Formula	System	Functional	Smallest Cl-Y-Cl angle [degrees]	Largest Cl-Y-Cl angle [degrees]
gaseous YCl3(C2H4)⁻	doublet, anion of: trichloro(ethylene)yttrium	ωB97X-D3(BJ)	107	116